[r²SCAN+rVV10] amorphous Al₂O₃ surface at a coverage of 7.2 F atoms per nm², F atom (bonded to Xe, and to Al of the surface) of intact adsorbed XeF2, adsorbate coverage of 0.90 per nm² (remark: one small patch, and a learned potential made the glass; the surface is metastable, as it has a lower form; at best metastable, as a reacted form is lower): bond length d(F-Xe) = 2.17 Å, distance from adsorbate F to the bonded surface Al atom = 1.85 Å, height relative to the topmost heavy atom of the surface before adsorption = 0.0 Å